Calculated properties

Crystal & Case & Functional & Remark & Result \\
\hline
ZrCl$_4$ on the fluorinated rutile TiO$_2$(110) surface carrying 5.2 terminal and 5.2 bridging F atoms per nm² & molecularly adsorbed at 0.87 per nm² & r2SCAN+rVV10 & the surface is metastable, as it has a lower form & net Bader charge on the adsorbate 0.23 e; vacuum level shift on adsorption 0.61 eV \\
cyclo-C(O)CH$_2$CH$_2$CHCHCH$_2$CH$_2$CH adsorption structure on Cu(111) & - & rev-vdW-DF2 & - & net Bader charge on the adsorbate -0.44 e; work function change on adsorption (one adsorbate per 0.9 nm²) -1.09 eV; highest harmonic wavenumber of the adsorbate 3003 cm-1 \\
B2H6 adsorbed on bare NiAl(110) & coverage 1.08 per nm², intact & r2SCAN+rVV10 & partly dissociated, with a bond stretched by over 18%; at best metastable, as a reacted form is lower in r2SCAN+rVV10 & net Bader charge on the adsorbate -0.29 e; work function change on adsorption -0.16 eV \\
Si(OEt)4 adsorbed on bare α-quartz SiO2(0001), closed by siloxane bridges & molecularly adsorbed at 0.70 per nm² & r2SCAN+rVV10 & - & net Bader charge on the adsorbate 0.02 e; vacuum level shift on adsorption -0.20 eV \\
MoO$_2$Cl$_2$ on Si(111) whose top Si atoms each carry one CH$_3$ & molecularly adsorbed at 0.87 per nm² & r2SCAN+rVV10 & the gap nearly closes, so it's sensitive to the cell and method & net Bader charge on the adsorbate -0.08 e; vacuum level shift on adsorption 0.51 eV \\
MoOI on O-precovered Mo(110) (6.2 O/nm²) & 1.12 nm² of surface per periodic cell & rev-vdW-DF2 & the layer rearranges into a higher form than its reference, and a lower one may exist & net Bader charge on the adsorbate -1.06 e; work function change on adsorption -0.33 eV; highest harmonic wavenumber of the adsorbate 452 cm-1 \\
CO adsorbed on bare Si0.5Ge0.5(100), with buckled dimers (p(2×2)) & coverage 0.82 per nm², intact & r2SCAN+rVV10 & one random arrangement of the alloy & net Bader charge on the adsorbate -0.46 e; vacuum level shift on adsorption -0.07 eV \\
IrF adsorbed on Ir(211) precovered with 5.5 H per nm² & 1.09 nm² cell & rev-vdW-DF2 & - & net Bader charge on the adsorbate -0.13 e; work function change on adsorption 0.30 eV; highest harmonic wavenumber of the adsorbate 596 cm-1 \\
atomic Al adsorbed on Al/Sc-terminated Al3Sc(111) & - & rev-vdW-DF2 & - & net Bader charge on the adsorbate 0.05 e; work function change on adsorption (one adsorbate per 1.16 nm²) -0.06 eV; highest harmonic wavenumber of the adsorbate 213 cm-1 \\
Rh(CH3C(O)CC(CH3)O)(acac)2 adsorbed on Al/Rh-terminated RhAl(110) & acac: acetylacetonate & rev-vdW-DF2 & the surface itself rearranges; close to its periodic image, so may depend on the cell's size & net Bader charge on the adsorbate -3.71 e; work function change on adsorption (one adsorbate per 1.77 nm²) -1.44 eV; highest harmonic wavenumber of the adsorbate 3117 cm-1 \\
CH$_2$CH$_2$OH adsorbed on the Ru (0001) facet & - & rev-vdW-DF2 & - & net Bader charge on the adsorbate -0.25 e; work function change on adsorption (one adsorbate per 1.02 nm²) -0.92 eV; highest harmonic wavenumber of the adsorbate 3581 cm-1 \\
H$_2$ on rutile-phase SnO$_2$(110) bearing 4.7 singly coordinated OH and 4.7 bridging OH per nm² & molecularly adsorbed at 0.78 per nm² & r2SCAN+rVV10 & - & net Bader charge on the adsorbate 0.00 e; vacuum level shift on adsorption 0.00 eV \\
O$_3$ on Cl-precovered Rh(111) (4.0 Cl/nm²) & 1.01 nm² of surface per periodic cell & rev-vdW-DF2 & an adsorbed state may be short-lived; it may split as it lands & net Bader charge on the adsorbate -0.78 e; work function change on adsorption 0.36 eV; highest harmonic wavenumber of the adsorbate 780 cm-1 \\
SiHMe3 adsorbed on bare AlN(10-10) & molecularly adsorbed at 1.08 per nm² & r2SCAN+rVV10 & at best metastable, as a reacted form is lower in r2SCAN+rVV10 & net Bader charge on the adsorbate -0.06 e; vacuum level shift on adsorption -1.10 eV \\
AlHMe2 adsorbed on bare RuAl(110) & molecularly adsorbed at 1.00 per nm² & r2SCAN+rVV10 & partly dissociated, with a bond stretched by over 18%; at best metastable, as a reacted form is lower in r2SCAN+rVV10 & net Bader charge on the adsorbate 0.30 e; work function change on adsorption 0.10 eV \\
CH$_3$O* on TiSi$_2$(131) (C54 phase, Si/Ti termination, cell with a < b < c) & - & rev-vdW-DF2 & - & net Bader charge on the adsorbate -0.51 e; work function change on adsorption (one adsorbate per 1.11 nm²) -0.17 eV; highest harmonic wavenumber of the adsorbate 2969 cm-1 \\
ZrCl4 adsorbed on amorphous Si3N4 with 4.3 NH2 and 4.3 NH per nm² & coverage 0.86 per nm², intact & r2SCAN+rVV10 & one small patch, and a learned potential made the glass; the surface is metastable, as it has a lower form & net Bader charge on the adsorbate -0.21 e; vacuum level shift on adsorption 1.71 eV \\
EtI adsorbed on amorphous Al2O3 with 7.2 OH per nm² & molecularly adsorbed at 0.90 per nm² & r2SCAN+rVV10 & one small patch, and a learned potential made the glass; the surface is metastable, as it has a lower form & net Bader charge on the adsorbate 0.03 e; vacuum level shift on adsorption -0.19 eV \\
CCCCC on Ni-terminated delta-Ni$_2$Si(100) (axes b < a < c) & - & rev-vdW-DF2 & - & net Bader charge on the adsorbate -2.09 e; work function change on adsorption (one adsorbate per 1.05 nm²) 0.15 eV; highest harmonic wavenumber of the adsorbate 1778 cm-1 \\
CH$_3$C(CH$_2$)NCCH$_3$* on Al-terminated θ-CuAl$_2$(001) & - & rev-vdW-DF2 & - & net Bader charge on the adsorbate -2.21 e; work function change on adsorption (one adsorbate per 1.46 nm²) -0.37 eV; highest harmonic wavenumber of the adsorbate 3032 cm-1 \\
H2S adsorbed on hydroxylated MgO(111), with 13.1 bridging OH per nm² & coverage 1.09 per nm², intact & r2SCAN+rVV10 & - & net Bader charge on the adsorbate -0.06 e; vacuum level shift on adsorption 0.83 eV \\
(benzene)(1,3-cyclohexadiene)ruthenium adsorbed on bare RuO2(110) & coverage 0.85 per nm², intact & r2SCAN+rVV10 & partly dissociated, with a bond stretched by over 18%; the slab's magnetism is unchecked; the slab's magnetism is probably much exaggerated; at best metastable, as a reacted form is lower in r2SCAN+rVV10 & net Bader charge on the adsorbate 0.76 e; work function change on adsorption -1.74 eV; magnitude of the adsorbate's Hirshfeld spin moment 0.60 μB \\
N$_2$ on an unsupported h-BN monolayer & molecularly adsorbed at 0.74 per nm² & r2SCAN+rVV10 & - & net Bader charge on the adsorbate -0.01 e; vacuum level shift on adsorption 0.00 eV \\
Al(CH$_3$)Cl on the Al-terminated (110) surface of Al$_3$Ta & - & rev-vdW-DF2 & - & net Bader charge on the adsorbate -0.32 e; work function change on adsorption (one adsorbate per 1.4 nm²) 0.10 eV; highest harmonic wavenumber of the adsorbate 3004 cm-1 \\
Ta(CH3OH)(CH3O)(NH) adsorbed on N-terminated ε-TaN(10-11) & - & rev-vdW-DF2 & - & net Bader charge on the adsorbate -0.19 e; work function change on adsorption (one adsorbate per 1.12 nm²) -1.25 eV; highest harmonic wavenumber of the adsorbate 3321 cm-1 \\
Sn(NMe2)4 adsorbed on amorphous HfO2 with 6.7 OH per nm² & coverage 0.84 per nm², intact & r2SCAN+rVV10 & one small patch, and a learned potential made the glass; at best metastable, as a reacted form is lower in r2SCAN+rVV10; a bond of the surface opens & net Bader charge on the adsorbate 0.08 e; vacuum level shift on adsorption -0.24 eV \\
SiClOC(CH3)(CHC(CH3)(O)) adsorbed on Ru/Si-terminated CsCl-type RuSi(110) & - & rev-vdW-DF2 & - & net Bader charge on the adsorbate -0.70 e; work function change on adsorption (one adsorbate per 0.97 nm²) -0.41 eV; highest harmonic wavenumber of the adsorbate 3048 cm-1 \\
OH adsorbed on W(110)-(2×1)-O with 0.5 ML O in threefold hollows & molecularly adsorbed at 0.88 per nm² & r2SCAN+rVV10 & - & net Bader charge on the adsorbate -0.62 e; work function change on adsorption -0.34 eV; magnitude of the adsorbate's Hirshfeld spin moment 0.00 μB \\
Si(OEt)4 adsorbed on a free sheet of graphene & molecularly adsorbed at 0.77 per nm² & r2SCAN+rVV10 & - & net Bader charge on the adsorbate -0.01 e; work function change on adsorption -0.40 eV \\
atomic Cl adsorbed on bare InAs(110) & coverage 0.64 per nm² & r2SCAN+rVV10 & a self-trapped state could be lower; the gap nearly closes, so it's sensitive to the cell and method & net Bader charge on the adsorbate -0.65 e; vacuum level shift on adsorption 0.49 eV; magnitude of the adsorbate's Hirshfeld spin moment 0.02 μB \\
SOCl2 adsorbed on a free monolayer of MoS2 & coverage 0.72 per nm², intact & r2SCAN+rVV10 & - & net Bader charge on the adsorbate -0.03 e; vacuum level shift on adsorption 0.34 eV \\
TiCl4 adsorbed on bare monoclinic ZrO2(-111) & coverage 0.75 per nm², intact & r2SCAN+rVV10 & - & net Bader charge on the adsorbate -0.32 e; vacuum level shift on adsorption 0.50 eV \\